HfZr2S3Te3 (space group P1); DFT (LDA) (remark: doubtful: it includes the strain energy of another functional's geometry); ΔE$_f$: -1.23 eV atom⁻¹
MgBeSe2 (space group I-42d); r²SCAN+D3(BJ) (remark: doubtful: it includes the strain energy of another functional's geometry); ΔE$_f$: -1.16 eV atom⁻¹
W$_2$O$_3$I$_4$ (space group C2/m); DFT-PBEsol (remark: doubtful: it includes the strain energy of another functional's geometry); ΔE$_f$: -1.28 eV atom⁻¹
ordered InTa$_{0.5}$Nb$_{0.5}$O$_4$ (space group P2); TM; ΔE$_f$: -2.41 eV atom⁻¹
CsRb$_3$OBr$_2$ (space group Immm); vdW-DF-C09 (remark: doubtful: it includes the strain energy of another functional's geometry); ΔE$_f$: -1.76 eV atom⁻¹
ordered FrAg$_2$CuTe$_{0.5}$S$_{1.5}$ (space group Cm); hybrid DFT (HSE06); ΔE$_f$: -0.54 eV atom⁻¹
ordered Mg$_6$ZnAl$_{0.5}$Ga$_{0.5}$ (space group P4/mmm); hybrid DFT (HSE06) (remark: doubtful: it includes the strain energy of another functional's geometry); ΔE$_f$: -0.02 eV atom⁻¹
Ti5Co3Al2 (space group P4/mmm); DFT-PBEsol (remark: doubtful: it relaxed to a cell whose proportions differ from the given one's by over 8%); ΔE$_f$: -0.40 eV atom⁻¹
SrCa$_3$AgPd$_3$ (space group Pmm2); MACE-MPA-0 (machine-learned potential); ΔE$_f$: -0.56 eV atom⁻¹
BiGaO3 (space group P21/c); vdW-DF-C09 (remark: doubtful: it includes the strain energy of another functional's geometry); ΔE$_f$: -1.60 eV atom⁻¹
InAl3SbAs3 (space group P1); r²SCAN+SOC (remark: doubtful: it includes the strain energy of another functional's geometry); ΔE$_f$: -0.46 eV atom⁻¹
Sc$_2$SiSe (space group R$\bar{3}$m); MS-B86bl (remark: doubtful: it includes the strain energy of another functional's geometry); ΔE$_f$: -1.16 eV atom⁻¹
La$_2$Pd$_6$Al (space group P$\bar{3}$m1); DFT-PBEsol; ΔE$_f$: -0.83 eV atom⁻¹
Ag3TeSeS2F (space group Cm, #8); SevenNet-0 (machine-learned potential); ΔE$_f$: -0.33 eV atom⁻¹
Ca$_3$ZnIn$_4$N$_4$ (space group I4mm); PET-OMAD-S (machine-learned potential); ΔE$_f$: -0.34 eV atom⁻¹
MoTlOI4 (space group C2), sheet, 1 layer; r²SCAN+rVV10 (remark: not the ground state); ΔE$_f$: -0.93 eV atom⁻¹
Cu$_3$AgHg$_2$Sn$_2$S$_4$Se$_4$ (space group P1); DFT (r2SCAN); ΔE$_f$: -0.32 eV atom⁻¹
Zn3CdHg6S2Te8 (space group Cm); DFT (r2SCAN); ΔE$_f$: -0.34 eV atom⁻¹
Au$_5$Zn$_2$ (space group C2/c); r²SCAN+D3(BJ)-ATM (remark: doubtful: it includes the strain energy of another functional's geometry); ΔE$_f$: -0.14 eV atom⁻¹
Ti$_3$CoSi$_2$ (space group Pnnm); SevenNet-l3i5 (machine-learned potential); ΔE$_f$: -0.74 eV atom⁻¹
BaCuCoF$_6$ (space group C2); DFT-PBEsol; ΔE$_f$: -2.34 eV atom⁻¹
BaIr$_2$PdGa$_4$ (space group R$\bar{3}$m); SevenNet-l3i5 (machine-learned potential); ΔE$_f$: -0.51 eV atom⁻¹
Cs$_2$Sn$_2$O$_3$ (space group R$\bar{3}$m); DFT-PBEsol; ΔE$_f$: -1.46 eV atom⁻¹
VCoGe (space group Pnma); MACE-MPA-0 (machine-learned potential); ΔE$_f$: -0.31 eV atom⁻¹